Computed values

DFT (r2SCAN) gives a (01-11)-oriented surface of Y2Mn5Co12 in R-3m a surface energy of 1.91 J/m².
r²SCAN+rVV10 gives a (20-1)-oriented surface of Nb2PdTe6 in C2/m a surface energy of 0.26 J/m².
DFT (r2SCAN) predicts that the (010) surface of La2Zn2O5 in Cc has a surface energy of 0.88 J/m².
r²SCAN+rVV10 gives the (10-1) surface of PbSi23Se48 in C2 a surface energy of 0.14 J/m².